Computed values

* adlayer of iPr-dad on Al-terminated NiAl(100), 1.49 nm² cell, iPr-dad: 1,4-diisopropyl-1,4-diazabutadiene: rev-vdW-DF2 (remark: not checked against measurements; a forced packing, past saturation) integral adsorption energy per adsorbate at 2.7 nm⁻² (negative if bound) -2.49 eV
* gaseous PtO3, name: platinum trioxide: binary-encounter-Bethe (BEB) theory on G0W0 levels//ωB97X-D3(BJ) (remark: not checked against measurements) maximum total EI cross section 9.39 Å², incident electron energy at maximum ionization cross section 96 eV
* V atom occupying an Zr site in amorphous Zr41Si11N48, mean over sites: r²SCAN (remark: not checked against measurements; a learned potential made the glass) substitution energy relative to bulk V and bulk Zr 1.57 eV
* aluminum nitride, beryllium-for-aluminum substitution, net spin 1 μB at charge 0 and 0 μB at charge -1: HISS offset ΔQ of the potential energy curve minima for charge states 0 and -1 2.18 amu^½ Å, maximum atomic displacement between charge states 0 and -1 0.48 Å
* Ir(111) covered by a quarter monolayer of fcc-hollow O in a (2×2) structure, band of the bend of CH bonded to two C and Pt (mixed with the C-C stretch of CH bonded to two C and Pt; the 4th highest in wavenumber of 6 such; one mode per cell) at the reacting site after the step Pt(MeCp)Me3 → C9H15Pt* + H* (Pt(MeCp)Me3 dissociates at a C-H bond of the ring's methyl), 1.0 nm² cell: r2SCAN+rVV10 (remark: the product may have lower forms) assigned motion's contribution to the vibrational band 52 %
* one Li atom on free-standing monolayer 1H-MoS2 with one S vacancy in the upper face, at 6% biaxial tension: HSE06+rVV10 on r2SCAN+rVV10 geometries (remark: the same calculation in r2SCAN+rVV10 missed its lab check) binding energy at the most stable site, relative to the free atom (positive = bound) 3.23 eV, penetration transition-state energy vs. free atom -1.80 eV, energy change from an adatom on the pristine sheet to the most stable site -0.24 eV, energy at the top of the pass-through path measured from the adatom state on the pristine monolayer 1.19 eV
* Mo((CH3)3CN)2(N(CH3)2)2* → Mo(CH3C(CH2)(CH3)N)((CH3)3CN)(N(CH3)2)2* + H* step on Mo(110) with a preadsorbed CO layer of 9.1 nm⁻², 1.75 nm² cell: RPBE//rev-vdW-DF2 (remark: the barrier may be far too high, as the path may not begin at the reactant's lowest pose; the reactant is unbound in this method, so this means little) activation energy from the adsorbed reactant 1.35 eV
* monoclinic hafnium oxide (space group P21/c), sulfur–tin complex (S_O–Sn_Hf), charge +1, spin 1/2, on the O site with 3 Hf at a mean 2.08 Å, about C1 symmetry, nucleus: Sn with 5 O at 2.01 to 2.22 Å and 1 S at 2.33 Å, part of the defect, 2.33 Å from the atom with the most spin: HSE06 (remark: this charge is never the stable one) atomic spin population (Voronoi partitioning) 0.002 electrons, l = 0 projected spin population in the atom's PAW sphere -0.001 electrons, atomic d spin population ρ_d (PAW sphere) 0.002 electrons, f-orbital spin population in the atom's PAW sphere 0.001 electrons
* Ru(0001), with a quarter layer of O in hcp hollows (2×2), C atom (bonded to H, 2 C and Ni; one of 4 alike) of intact adsorbed NiCp2, coverage 0.99 per nm²: r2SCAN on r2SCAN+rVV10 geometries (remark: partly dissociated, with a bond stretched by over 18%) ground-state Bader charge of C -0.04 e, C Bader charge (core-hole state, incl. hole charge) -1.24 e, Bader electrons gained by the adsorbate upon core-hole creation (overestimates the charge transfer) 0.84, highest minus lowest initial-state C 1s core-level shift (CLS) among like atoms 0.11 eV
* aqueous Ge-Ge bond cleavage of Ge(OH)-Ge by HF2⁻, ten-atom germanium cage capped with H, corner site, as on the (111) face (cluster model), 3 further explicit waters, etchant at 1 mol/L, associative path: ωB97M-V/SMD//B3LYP-D4 (remark: this method missed its lab check; the change with temperature is unreliable; ωB97M-V's barriers for Ge and SiGe are far above those from measured etch rates) largest free energy barrier at 80 °C measured from the reactants or any preceding minimum 141.5 kJ/mol, log10(k_Eyring/s⁻¹) per bond at 80 °C with 1 mol/L etchant -8.1
* rhombohedral barium titanate (space group R3m), erbium-for-titanium substitution: r²SCAN Q_Bader(Er), q = +1 2.14 e, Q_Bader(Er), q = -1 2.13 e
* interstitial O in amorphous In-Ga-Zn oxide (In:Ga:Zn = 2:3:1), at a site where it rests at charge 0 as a peroxide ion, with O bonded to Ga at 2.09 Å, In at 2.26 Å, In at 2.42 Å, and O bonded to In at 2.18 Å, In at 2.28 Å, Fermi level at the conduction band minimum, against ½O2: r²SCAN (remark: a learned potential made the glass; not checked against measurements, and a related check on crystals missed; a single hole may be bound too weakly; one site in one model; includes a lasting rearrangement of the glass; a lower form of another sort isn't counted) defect formation energy E^f[X^q] for q = -1 0.02 eV